First-principles data

Crystal & Symmetry & Functional & Result \\
\hline
orthorhombic Ca$_{2}$O$_{7}$Ta$_{2}$ & Cmc2$_{1}$ & r²SCAN & average Bader volume of Ca 12.3 Å3; average Bader volume of Ta 9.0 Å3; average Bader volume of O 14.5 Å3 \\
monoclinic Ag$_{2}$Br$_{8}$PbPd & P2/m & r2SCAN+rVV10 & average Bader volume of Ag 18.9 Å3; average Bader volume of Pb 25.0 Å3; average Bader volume of Pd 15.2 Å3; average Bader volume of Br 32.8 Å3 \\
Mn5As & Cmmm & r²SCAN & average Bader volume of Mn 13.3 Å3; average Bader volume of As 20.0 Å3 \\
monoclinic NiPdSe$_{3}$ & P2$_{1}$/m & r²SCAN & average Bader volume of Ni 12.2 Å3; average Bader volume of Pd 18.1 Å3; average Bader volume of Se 24.2 Å3 \\